Calculated properties

We ran DD-PBE0 on an extra H2O (molecular or dissociated to form two hydroxyls) in amorphous Ga2O3 (remark: a learned potential made the glass; not checked against measurements, and a related check on crystals missed) and found that its σ over void-adjacent sites of E(2 OH) − E(molecule) is 0.33 eV.